First-principles data

crystal & system & method & remark & result \\
\hline
reaction Ni(tmeda)Cl2(g) + 1/3 (CH3)2NNH2(g) → Ni(s) + tmeda(g) + 2/3 HCN(g) + 2 HCl(g) & tmeda: tetramethylethylenediamine & CCSD(T) with measured sublimation enthalpies & - & Δ$_{r}$H(298 K) 2.11 eV \\
bare Pt(111) substrate & ordered monolayer of the carboxylic acid C3H6O2 (R-COOH → RCOO* + ½ H2, R = ethyl), 2-molecule cell, 4.28 molecules/nm² & r2SCAN+rVV10 on rev-vdW-DF2 geometries & not checked against measurements & energy of reaction per attached molecule starting from the unfunctionalised substrate and the gas (negative if downhill) -0.59 eV; work function of the unfunctionalized surface 5.84 eV \\
dissociation of adsorbed SiH$_{3}$N(CH$_{3}$)$_{2}$ into adsorbed SiH$_{2}$N(CH$_{3}$)$_{2}$ and H on I-covered, Si-terminated tetragonal MoSi$_{2}$(112) (5.6 I nm⁻²) & in-plane cell area 1.24 nm² & r2SCAN+rVV10//rev-vdW-DF2 & the same calculation in rev-vdW-DF2 missed its lab check on clean surfaces' barriers; the surface itself rearranges; the layer rearranges into a higher form than its reference, and a lower one may exist; the search may have missed a lower arrangement of the layer; any barrier to entering the layer is left out & transition-state level on the energy profile, with the gas-phase reactant as zero 0.08 eV \\
cubic diamond (carbon) & substitutional Au impurity (Au$_{\mathrm{C}}$), spin-polarized, total moment 1 μB at charge state +2 and 2 μB at charge state +1 & HSE06 hybrid DFT & the spin is unsure; such values missed their lab check & PL band width W(0 K) for electron capture by the +2 state 0.16 eV; emission FWHM at 0 K for hole capture in charge state +1 0.18 eV \\